Calculations on aqueous [Au(SO4)(OH)(H2O)2] (square planar, singlet, ligand bound by 1 sulfuryl O; ligand, in any protonation state: sulfate) with B3LYP-D4/C-PCM with no outer waters yield an Au–O(sulfuryl) bond length of 1.978 Å, an Au–OH distance of 1.949 Å, a shortest Au–O(aqua) bond length of 2.062 Å and a longest Au–OH2 bond length of 2.073 Å.